DFT results

Calculations on Al2NP [P-6m2, hexagonal] with MACE-MPA-0+D3(BJ) (machine-learned potential) (remark: doubtful: it relaxed to a cell whose proportions differ from the given one's by over 8%) yield an energy of formation of 0.08 eV/atom.
With SevenNet-l3i5+D3(BJ) (machine-learned potential), we obtain for ordered Hg0.5Zn0.5Se0.5Te0.5 [R3m, rhombohedral] an energy of formation of -0.31 eV/atom.
With PBEsol, we obtain for Zr2NbN3 [Cmmm, orthorhombic] (remark: doubtful: it includes the strain energy of another functional's geometry) an energy of formation of -1.70 eV/atom.
With PBE, we obtain for Sb2SSeTe [R3m] (remark: doubtful: it includes the strain energy of another functional's geometry) an energy of formation of -0.20 eV/atom.